With r2SCAN, we obtain for ordered Hf0.25Zr1.75S (space group P-3m1) (middle dopant pair) a N(E) within ~0.4 eV of EF of 0.467 states/eV per atom and a defect–defect interaction energy (negative if attractive) of -0.004 eV.
With MS1, we obtain for cadmium incorporated on the copper sublattice (Cd_Cu) (site 1 of 2) in NiCu3O6 (space group Cmmm) (1 in every 9 substituted) a N(E) within ~0.4 eV of EF of 0.261 states/eV per atom, an electron spin polarization in an energy window around EF of -16.58 %, a net μ_spin per cell of 10.06 μ_B and a maximum site-projected spin moment of 1.019 μ_B.
Calculations on ordered Zr0.5Ti2.5GaC (space group Amm2) with HISS yield a volume of 14.4 Å3/atom.
With r²SCAN+SOC, we obtain for Pd substituting for Au in AuAg2 (space group Fddd) (1 in 8) a N(E) within ~0.4 eV of EF of 0.293 states/eV per atom.